Simulation summary

| crystal | space group | system | theory | remark | result |
|---|---|---|---|---|---|
| neptunium tetrachloride (NpCl4) | #141 | (1 1 0) slab, film thickness 11.6 Å | r²SCAN | doubtful: the cell isn't fully relaxed | net magnetic moment 0.42 μB/atom |
| Mg2SiO4 | I41/amd | Nb substituting for Mg, 1 in 8 | r²SCAN | - | net spin moment of the cell 2.999 μB; largest spin moment on one atom 2.067 μB |
| KTe | P63/mmc | (11-20) surface, 13.9 Å film | N12 | doubtful: it includes the strain energy of another functional's geometry | surface energy 0.19 J/m2 |
| beta-aluminum titanate | #63 | Pd substituting for Ti (Pd_Ti), substitution level 1/6 | MACE-MPA-0 (machine-learned potential) | - | substitution energy 8.69 eV |
| Cd3Mg2Se2Te3 | #8 | - | HSE | - | computed band gap 1.90 eV |
| HgSeTeZn | #5 | - | Stillinger-Weber (force field) | - | transverse speed of sound in a polycrystal 1.748 km/s; elastic Debye temperature 192.1 K |
| CdPSb | #5 | Bi substituting for Sb (Bi_Sb), substitution level 1/8 | HSE | - | computed widest gap near the Fermi level 0.715 eV; computed gap between filled and empty levels 0.715 eV |
| manganese silver sulfide MnAg3S4 | #121 | (1 0 0) slab, film thickness 11.2 Å | r²SCAN | - | work function 5.83 eV |
| Hf4ZrS8Te2 | P3m1 | - | SCAN+rVV10 | - | density of states within about 0.4 eV of the Fermi level 0.218 states/eV per atom |
| K2Ag2GeSe4 | Fddd | (010) surface, 10.2 Å film | MS0 | - | ionization energy 5.24 eV |
| plutonium trichloride (PuCl3) | #176 | - | MVS | - | largest spin moment on one atom 4.959 μB |
| intermetallic Ag5Sn | #12 | - | mTASK | - | reflectance at 589 nm 74.82 %; refractive index at 589 nm 1.630; extinction coefficient at 589 nm 4.356; refractive index at 193 nm 1.052; extinction coefficient at 193 nm 1.442 |
| scandium niobium boride ScNb2B6 | #191 | (10-10) slab, film thickness 18.6 Å | GGA-PBEsol | - | work function 4.93 eV |
| TcP3 | Pnma | (010) surface, 4.6 Å film | PET-OMat-S (machine-learned potential) | - | surface energy 1.46 J/m2 |
| calcium platinum aluminum silicide Ca2Pt3AlSi4 | #21 | Ir substituting for Pt (Ir_Pt) (4-fold site), substitution level 1/9 | GGA-PBEsol | - | density of states within about 0.4 eV of the Fermi level 0.385 states/eV per atom |
| Zr2Ag3 | I4/mmm | (110) surface, 7.1 Å film | HSE03 | - | work function 3.91 eV |